Computed values

r²SCAN+rVV10 run on Mo7SeF48 (Im-3m), (111) surface plane finished: γ_surf = 0.01 J m-2
r2SCAN run on Ta2Ca4O9 (P-3c1), (0001) surface plane finished: ionization potential = 3.97 eV
HSE06 run on Al3InAs4 (P-43m) finished: N_v*K* for holes (HSE06) = 2.1, smallest principal hole effective mass (HSE06) = 0.60 mₑ, HSE06-calculated hole mass m_h along the highest-mass direction = 0.60 mₑ, min[E_VB1(k) − E_VB2(k)] for the top two valence bands near the VBM (HSE06) = 0.00 eV, assured valence-band Fermi surface complexity factor N_v*K* from HSE06 = 2.1, assured DOS mass m_d* for holes from HSE06 = 0.99 mₑ
r2SCAN run on Rh4Mg8B (Fd-3m) finished: atomic volume = 17.2 A^3/atom
the study of a defect (r²SCAN, against HSE06's band edges, with one trapped carrier's self-interaction removed) run on GaZnPS (R3m), Cu_Zn finished: ΔE_f of the defect at midgap under optimal growth conditions for its formation = -0.11 eV
r2SCAN run on V3NaO7 (Pnma) finished: magnetic moment = 0.00 μB per atom
PBEsol run on Os2Ta2Tb (I4/mmm), dilute Cu solute finished: Cu solution enthalpy = 0.84 eV, heat of solution of copper at its solubility limit = 1.15 eV, change in crystal volume on incorporating a single copper impurity = -2.6 Å3, change in heat of solution ΔH_sol on going from the elemental reference to saturation = 0.31 eV
r²SCAN+rVV10 run on AlGaN2 (Pna2_1) finished: E_f = -1.19 eV per atom